| compound | space group | system | functional | remark | result | measured |
|---|---|---|---|---|---|---|
| cubic mercury(II) telluride(110) slab | F-43m | 7.1 Å thick film | HSE06 | - | E_vac − E_VBM 5.4 eV | HgTe (F-43m): ionisation energy = 5.5 eV (photoelectric threshold) |
| BaCeO3 | Pnma | - | r²SCAN+D4 | - | calculated bandgap 2.5 eV | band gap = 3.2 eV (perovskite) |
| Cs2AgGaF6 | Fm-3m | - | r2SCAN | doubtful: it includes the strain energy of another functional's geometry | enthalpy of formation -2.7 eV/atom | - |
| In2CuAgS4(100) slab | I-4 | 11.2 Å thick film | MACE-MPA-0 (machine-learned potential) | - | E_surf 0.7 J m-2 | - |
| AgKGeO3 | C2/c | - | SevenNet-l3i5 (machine-learned potential) | - | enthalpy of formation -1.3 eV/atom | - |
| germanium carbide | P6_3/mmc | - | LDA+SOC | - | calculated bandgap 0.4 eV | - |
| rock-salt yttrium monobismuthide(001) slab | - | 15.6 Å thick film | WC | doubtful: it includes the strain energy of another functional's geometry | E_surf 0.6 J m-2 | - |
| rock-salt scandium(III) nitride | - | - | rev-vdW-DF2 | - | DOS near EF (about ±0.4 eV) 0.037 states/eV per atom | - |
| FeB-type titanium monosilicide(100) slab | Pnma | 16.3 Å thick film | PBE | - | work function 2.9 eV | - |
| HgCs2S2 | P2_1/c | Ag-for-Hg substitution, on 1 of 6 sublattice sites | r2SCAN | - | calculated widest DOS gap near the Fermi level EF 2.295 eV; calculated electronic gap between occupied and empty levels 0.268 eV | - |
| Sc2BC2 | I4/mmm | neutral He interstitial, 25-atom cell | r2SCAN | - | DOS near EF (about ±0.4 eV) 0.311 states/eV per atom | - |
| Fe3InO6 | R3 | - | PBE+U | - | maximum atom-resolved spin moment 4.169 μB | - |
| copper silver sulfide(100) slab | Cmcm | 5.8 Å thick film | PBE | - | E_surf 0.3 J m-2 | - |
| LuYO3(11-20) slab | P3m1 | 5.4 Å thick film | PBEsol | - | average nearest-neighbor distance 2.104 Å; distance between the top and bottom atomic planes of the slab 4.130 Å; minimum distance between any two atoms 2.013 Å | - |
| GaIn5P4As2 | P1 | neutral P vacancy (site 2 of 4), 24-atom host supercell | B3LYP | doubtful: the step to a band edge, which was taken from another method's bands, may not hold here | calculated electronic gap between occupied and empty levels 0.000 eV | - |
| ordered Nb0.5Ta0.5C | P4/mmm | - | PBE | - | lattice parameter a 3.170 Å; unit-cell parameter c 4.464 Å; density 11.03 g/cm^3; average nearest-neighbor distance 2.232 Å; minimum distance between any two atoms 2.232 Å | - |
| NiPdSi2(110) slab | P2_1/m | 8.6 Å thick film | PBE | - | DOS near EF (about ±0.2 eV) 0.331 states/eV per atom | - |
| In3Ni2(0001) slab | P-3m1 | 15.8 Å thick film | PBEsol | - | average nearest-neighbor distance 2.621 Å; distance between the top and bottom atomic planes of the slab 14.29 Å; minimum distance between any two atoms 2.600 Å | - |
| TiRu2Nb | Fm-3m | - | PBEsol | - | average volume per atom 15 Å³/atom | - |
| GeBiSbTe4 | R3m | two-dimensional crystal, 1 layer thick | HSE06 | doubtful | conduction band minimum below the vacuum level 4.2 eV | - |
| B2 RhAl | Pm-3m | - | PBEsol | - | DOS near EF (about ±0.4 eV) 0.283 states/eV per atom | - |
| Mg6SiSnGe(100) slab | Imm2 | 9.2 Å thick film | PBEsol | - | E_vac − E_VBM 3.8 eV | - |
| rhombohedral Sb | R-3m | (0001) surface, 3.7 Å film | PBEsol | - | E_vac − E_VBM 5.1 eV | - |
| TaNbN2 | P-6m2 | (11-20) surface, 8.9 Å film | r²SCAN+SOC | - | work function 4.0 eV | - |